DFT results

NiFe2MoO6 (R3) / PBE+U / highest spin magnetic moment among all atomic sites: 3.750 μB